Formula	Symmetry	Method	Spin polarization of the current (negative for minority spin) [%]	Minimum plasma energy ħω_p over all directions [eV]	Maximum directional plasma frequency ωp,max [eV]	ρλ [10⁻¹⁶ Ω m²]	Minimum ρλ over the transport axes [10⁻¹⁶ Ω m²]	Highest ρλ among the transport axes [10⁻¹⁶ Ω m²]
Cu8Sn	I4/mmm	r2SCAN meta-GGA	0.00	7.40	7.57	9.0	8.4	9.3
Al2BaSi2	I4/mmm	r2SCAN meta-GGA	0.00	2.76	3.00	38.4	37.1	41.4
PdAl3	P21/m	r2SCAN meta-GGA	0.00	4.24	6.77	14.8	9.8	20.0
ZrCoSi	Pnma	r2SCAN meta-GGA	-8	1.80	1.88	32.6	31.1	34.0
Al4PdTi3	P4/mmm	r2SCAN meta-GGA	0.00	3.70	4.04	13.2	12.0	16.2
CoGe3Ni12	P4/mmm	r2SCAN meta-GGA	36	1.64	2.49	22.6	19.0	36.5
Co2VAl	Fm-3m	r2SCAN meta-GGA	100	2.73	2.73	23.2	23.2	23.2